formula  space group  system  method  remark  result
cubic yttrium oxide  Ia-3  substitutional Al on the Y site neighboring substitutional Zr on the Y site, lowest-energy configuration for each charge state  DD-r2SCAN  not checked against measurements  lowest principal value of the elastic dipole tensor for q = +1, EF = E_VBM (positive = expansive) -25.5 eV; intermediate principal value of the force dipole tensor (elastic dipole, positive for dilation of the crystal) in the +1 charge state, EF at the valence band top -12.6 eV; highest elastic dipole principal value for the defect with charge +1, Fermi level at the top of the valence band (expansion positive) -8.4 eV
bare Pt(111)  -  ordered monolayer of the alcohol C18H38O (R-OH → RO* + ½ H2, R = octadecyl)  rev-vdW-DF2  this kind of calculation missed its lab check  SAM packing density with the lowest energy per adsorbate (3.75 vs 4.28 vs 5) 3.75 molecules/nm²
HfO2 on GaN(0001)  -  Ga atom (bonded to 3 N at 1.99 to 2.00 Å; 0.0 Å from the defect's centre; 0.7 Å into the GaN from the interface at the Ga face (0001) of GaN) at a Ga dangling bond (backed by three N) (charge 0; spin moment 1 μB; 0.7 Å into the GaN from the interface at the Ga face (0001) of GaN) in a stack  r2SCAN ΔSCF on HSE06 geometries  atoms' shifts narrowly missed their lab check; one small model of the interface; the mean of any spin-split line  Ga 2p binding energy shift with respect to the same atom without the defect -0.04 eV
molybdenum  Im-3m  Ta_Mo + N_i defect complex, separated by 2.19 Å, 4 host atoms adjacent to both, 5 Mo around N, 108-site supercell  r2SCAN  not checked against measurements  pair binding energy (positive when binding is favorable) 0.254 eV
hydroxylated (010) face of beta-Ga₂O₃ bearing 5.8 terminal and 5.8 bridging OH groups per square nanometer  -  surface O atom (bonded to H and Ga, and to Zn of the adsorbate; 0.2 Å below the adsorbate-free surface's top heavy atom; one of 2 alike) beside the adsorbed product of the step O-H* + O-ZnEt* → (O)2Zn* + C2H6 (earlier: ZnEt2 binds at O-H and loses Et as C2H6), adsorbed at an areal density of 0.73/nm²  r2SCAN+rVV10  the product may have lower forms  bond distance R(O–H) 0.96 Å; bond distance R(O–Ga) 1.96 Å; d(O–Zn_ads) 1.91 Å
Si3N4 on the polar faces of GaN  -  Si atom (bonded to 4 N at 1.77 to 1.91 Å; 3.5 Å from the defect's centre; 1.4 Å into the amorphous Si3N4 from the interface at the N face (000-1) of GaN) at interstitial H (charge +1; 0.2 Å into the amorphous Si3N4 from the interface at the N face (000-1) of GaN) in a stack  r2SCAN ΔSCF on HSE06 geometries  atoms' shifts narrowly missed their lab check; one small model of the interface; the frozen core made Si's shifts 12% too large in test molecules  Si 2p binding energy shift relative to the average inside the defect-free amorphous Si₃N₄ 1.11 eV
halite-structured AlN with a cation-site Mg occupancy of 6.25% and compensating nitrogen vacancies making up 2.08% of the N sublattice  -  fully relaxed, single Al₄₅Mg₃N₄₇ SQS  HSE06 on r2SCAN+rVV10 geometries  not checked against measurements  valence band top measured from that of the wurtzite phase, using anion alignment 0.63 eV; ΔCBM vs. wurtzite, anion alignment 0.05 eV
BAs (F-43m) with C on 6.25% of the As sites (2.3×10²¹ cm⁻³)  -  periodic array of neutral dopants, at the undoped r2SCAN lattice  r2SCAN  not checked against measurements  spin-orbit correction to the Fermi level's depth below the valence band maximum of the undoped host with rigid bands at the same hole density 0.065 eV
amorphous In-Ga-Zn oxide (In:Ga:Zn = 1:2:1)  -  O atom (bonded to 1 In and 3 Zn; 3.23 Å from the defect) at an O vacancy holding one H (charge +1; as H on metal; the missing O was bonded to 2 In, 1 Ga and 1 Zn; nearest metals Zn at 2.0 Å, In at 2.2 Å, In at 2.3 Å, Ga at 2.5 Å and In at 3.3 Å)  LAK on r2SCAN geometries  such values missed their lab check; a learned potential made the glass; the sign means little, as η is near 1  ¹⁷O C_Q 2.11 MHz
Ge-Ge bond cleavage by F⁻ in the germanium cluster model Ge(GeH₃)(OH)₂-GeH₃ in water  -  1 extra explicit H2O, 1 M etchant, associative mechanism  PBE0-D3(BJ)/SMD//B3LYP-D4  this method missed its lab check; the change with temperature is unreliable; with so few waters the barrier may be far off; ωB97M-V's barriers for Ge and SiGe are far above those from measured etch rates  lg(k/s⁻¹) per bond from Eyring theory at 80 °C and c(etchant) = 1 mol/L 0.3
non-crystalline Y₂Si₂O₇  -  one He atom, at rest in the deepest energy well of a single cell, centered 2.54 Å from the closest atom of the undisturbed matrix, with a closest contact of 2.54 Å between He and Y  r2SCAN+rVV10  a learned potential made the glass  He Bader charge -0.02 e; greatest distance moved by any atom of the glass 0.06 Å; host strain energy 0.01 eV
gaseous IrCl3  -  -  r2SCAN-D4//PBE0-D3(BJ)  -  energy of the singlet relative to the triplet 18.7 kJ/mol
O vacancy close to the o-Hf₀.₅Zr₀.₅O₂(100)/a-Al₂O₃ heterointerface  -  interface 2, depth 0.1 Å into a-Al₂O₃, CN(Al) = 2, CN(Hf) = 1, CN(Zr) = 1  HSE06  one site in one model; this method missed its lab check  Fermi-contact term A_iso for Zr-91, atom of highest spin density, q = +1 -79.6 MHz
lone Ti ad-atom directly on TaC(100), with no layer in between  -  -  transition-state theory on RPBE with r2SCAN+rVV10's prefactor  the same calculation in r2SCAN+rVV10 missed its lab check on barriers; functionals disagree on its spin  rate constant k_hop(25 °C) per path, easiest direction 8.1e+08 s⁻¹; rate constant k_hop(100 °C) per path, easiest direction 3.9e+09 s⁻¹; rate constant k_hop(250 °C) per path, easiest direction 2.3e+10 s⁻¹; rate constant k_hop(400 °C) per path, easiest direction 6.1e+10 s⁻¹
bare Pd(111)  -  ordered monolayer of the amine C4H11N (R-NH2 → RNH2*, R = butyl), 3.81 molecules per nm², 1 per cell  rev-vdW-DF2  r2SCAN+rVV10's magnetism here may be an artefact  gauche defect count of the molecular tails 0 per cell; mean number of surface anchoring bonds 1 per molecule; adsorbate–surface N–Pd bond length 2.17 Å
surface step H₂O* + O* → 2 OH* on the Rh(211) surface at a preadsorbed O coverage of 7.5 nm⁻²  -  slab area 1.07 × 10⁻¹⁴ cm² per cell  r2SCAN+rVV10//rev-vdW-DF2  the same calculation in rev-vdW-DF2 missed its lab check on clean surfaces' barriers; the layer rearranges into a higher form than its reference, and a lower one may exist; the slab's lower magnetic state isn't used  activation barrier with respect to the separately adsorbed reactants 0.16 eV; reverse activation energy relative to the separately adsorbed products 1.01 eV; transition-state energy relative to that on the clean surface, both referenced to the gas phase 1.26 eV
a-GaZnO (Ga:Zn = 5:1)  -  Ga atom (with a share of the trapped electrons; neighbours O at 1.84, 1.91 and 1.95 Å; nearest metal Ga at 2.39 Å; 2.47 Å from the defect) at interstitial H (charge -1; as a hydroxyl; nearest metals Ga at 2.3 Å, Ga at 2.5 Å, Ga at 2.6 Å, Zn at 2.7 Å and Ga at 2.9 Å)  r2SCAN  not checked against measurements; a learned potential made the glass; metals trap two of the electrons; without the cell's charged background, about 0.2 eV higher per unit of positive charge; with the core hole its sign may differ  ΔEB(Ga 1s, initial state) with respect to the pristine-film Ga average -0.06 eV; initial-state ΔBE(Ga 1s) vs. the same atom without the defect -0.14 eV
non-crystalline LaAlO₃  -  reaction Al-O + H2S → Al-SH + H-O of one molecule with one Al-O bond, attack on Al with 4 O ligands, at one bond of length 1.73 Å selected for a low TS, leaving O attached to 2 Al and 1 La at 114° and 138° relative to the bond  PBE0-D3(BJ) on r2SCAN+rVV10 geometries  barely checked against measurements; a learned potential made the glass; other bonds change too; probably about 0.2 eV too low, to judge by coupled cluster on molecules; the search is unsure in glasses with a metal; the attacked bond doesn't fully break  reaction barrier measured from the molecule's most stable state beside the bond 0.04 eV
Si(111) with one H on each top Si atom  -  etch step (*Si)SiBr3 + Br(g) → *Si• + SiBr4(g) (Br• breaking the last Si-Si back bond; once the site has reacted with 2 HBr), periodic surface cell, 1.15 nm² in area  RPBE//r2SCAN+rVV10  r2SCAN+rVV10 missed its lab check on barriers; semilocal DFT tends to lower or remove radicals' barriers; the path was followed in a higher electronic state; without the halogen atom's spin-orbit coupling  transition-state energy vs. reactants at infinite separation 0.44 eV
a-InGaO (In:Ga = 3:1)  -  O atom (of those within 4 Å) whose 1s level changes most at an O vacancy (charge +2)  r2SCAN with a full core hole  such values missed their lab check; a learned potential made the glass; some sites aren't minima in HSE06; some sites include a lasting rearrangement of the glass  spread (1 s.d.) of the shift in the centre of gravity of the O K-edge absorption among 35 sites 0.26 eV; average shift in the center of gravity of the O K-edge absorption relative to the same atom without the defect (7 sites with 2 In and 1 Ga nearest neighbors) 0.02 eV; average shift in the center of gravity of the O K-edge absorption relative to the same atom without the defect (6 sites with 2 In and 2 Ga nearest neighbors) -0.18 eV; mean O K-edge center-of-mass shift with respect to the defect-free structure at the same site, 6 sites bonded to 3 In 0.06 eV; average shift in the center of gravity of the O K-edge absorption relative to the same atom without the defect (6 sites with 3 In and 1 Ga nearest neighbors) -0.25 eV; mean O K-edge center-of-mass shift with respect to the defect-free structure at the same site, 8 sites bonded to 4 In -0.20 eV
the reaction Mo((CH3)3CN)2(N(CH3)2)2* + H* → Mo((CH3)3CN)2(N(CH3)2)* + HN(CH3)2* on Si-terminated Mo3Si(110)  -  -  optB88-vdW//rev-vdW-DF2  this method puts whole depositions too far uphill  reaction energy E_rxn, non-interacting separate adsorbates -0.86 eV
bilayer of GaSe-type GaInS2 (S-Ga-In-S from the bottom) on SnSe2 sliding from AbC AccA to AbC BaaB stacking  -  atomic planes listed from the bottom, A/B/C for anions, layers strained to share one in-plane unit cell  rev-vdW-DF2  not checked against measurements; sensitive to the choice of valence shells  interlayer binding energy (in AbC BaaB stacking) 15.97 meV/Å²; E_barrier for interlayer sliding out of AbC BaaB stacking 14.80 meV per unit cell; sliding barrier per area (out of AbC BaaB stacking) 1.194 meV/Å²; energy barrier to sliding out of AbC AccA stacking 14.61 meV per unit cell; peak interlayer shear stress (out of AbC BaaB stacking) 291 MPa
elementary reaction SiH₃Cl* → SiH₃* + Cl* on the Si-terminated (111) surface of C54-phase TiSi₂ at a preadsorbed F coverage of 15.4 nm⁻²  -  slab area 1.36 × 10⁻¹⁴ cm² per cell  harmonic transition-state theory on RPBE//rev-vdW-DF2  the layer has a lower arrangement that the search missed; the barrier may be too high, as the path starts above the reactants' lowest state; the surface itself rearranges; counts from the reactant's rearranged layer; the top may be too high, as its layer is in a higher form than the reactant's; may include a further rebuilding of the surface  log10 of the reactive uptake coefficient at 300 °C, excluding site blocking by the layer -31.1
SiO2 on Si(001)  -  O atom (bonded to 2 Si at 1.61 to 1.62 Å with an angle of 138°; 3.8 Å from the defect's centre; 0.3 Å into the Si from the interface) at C on Si's site with added H (charge 0; spin moment 1 μB; 3.7 Å into the Si from the interface) in a stack  HSE06 ΔSCF  atoms' shifts narrowly missed their lab check; one small model of the interface; the mean of any spin-split line; includes this model's interface dipole  O 1s binding energy shift relative to the average inside the defect-free amorphous SiO₂ -1.00 eV
diamond-cubic germanium  -  N substitutional neighboring a Si substitutional, at the measured lattice, charge -1, Cs symmetry, local vibrational mode: the highest of 5, shared by the defect's N and Si  r2SCAN  -  Δω_harm (²⁸Si→³⁰Si at defect Si) -5.6 1/cm; Δω_harm (¹⁴N → ¹⁵N at the defect N) -17.7 1/cm
amorphous InGaZnO_x (In/Ga/Zn molar ratio 2/1/3)  -  O atom (bonded to 4 Zn; 3.68 Å from the defect) at an O vacancy holding two H (charge +2; as one H on metal and a hydroxyl; the missing O was bonded to 4 In; nearest metals In at 2.2 Å, In at 2.2 Å, In at 2.5 Å, Zn at 3.0 Å and In at 3.1 Å)  r2SCAN  not checked against measurements; a learned potential made the glass; includes a lasting rearrangement of the glass; without the cell's charged background, about 0.2 eV higher per unit of positive charge; with the core hole its sign may differ  ΔEB(O 1s, initial state) with respect to the pristine-film O average 0.14 eV; initial-state ΔBE(O 1s) vs. the same atom without the defect 0.12 eV
non-crystalline Nb₂O₅  -  one H2O molecule, most stable location in one simulation box, center-to-nearest-atom distance in undisturbed glass: 2.34 Å, shortest contact: H···O 1.72 Å  rev-vdW-DF2 on r2SCAN+rVV10 geometries  not checked against measurements; a learned potential made the glass; for the intact gas, which may also react with the glass  gas insertion energy E_ins (w.r.t. the free gas, negative for binding) -1.10 eV
sphalerite-structure GaN:(Mg,Mo) with 6.25 at.% Mg and 2.08 at.% Mo relative to all cations  -  fully relaxed, single Ga₄₄Mg₃MoN₄₈ SQS  LDA  not checked against measurements  energy referenced to the wurtzite polymorph 5.3 meV per formula unit
hydroxylated anatase TiO2(001), with 4.7 terminal OH per nm²  -  C atom (in C4H12NSi; bonded to 2 H, N and C; one of 2 alike) of the adsorbed product of the step O-H* + SiH2(NEt2)2 → O-SiH2(NEt2)* + HNEt2, coverage 0.78 per nm²  PBEsol ΔSCF on r2SCAN+rVV10 geometries  its lab check passed, but had no case like this; the real surface's full reconstruction is left out; the product may have lower forms  C 1s BE (vs. E_vac of the adsorbate-free surface, one-point calibration to experiment) 290.60 eV
the product complex of the gas-phase protolysis Rh(cod)Cp + HBr → Rh(cod)Br + CpH  -  singlet; cod: 1,5-cyclooctadiene  PBE0-D3(BJ)//ωB97X-D3(BJ)  not checked against measurements  enthalpy relative to the separated reactants at 298 K -23.8 kJ mol⁻¹
Ta2N  P-31m  Hf migration by the vacancy mechanism, on Ta's site, paired with a vacancy of Ta  optB86b-vdW on r2SCAN geometries  not checked against measurements; activation energies built on it missed their lab check  barrier to migration parallel to the (001) plane 3.58 eV; Em (3D), upper bound 4.24 eV; E_saddle,max (solute hops) − E_min (solute–vacancy pair) 3.49 eV
monoclinic zirconia  -  substitutional Ge on the Zr site neighboring substitutional Ge on the Zr site, charge -1, spin 1/2, about C1 symmetry, nucleus: Ge with 3 O at 1.83 to 1.87 Å, part of the defect and with the most spin  DD-PBE0 on HSE06 geometries  this charge is never the stable one  ⁷³Ge quadrupolar coupling constant 31.9 MHz; Voronoi atomic spin population ρ 0.476 electrons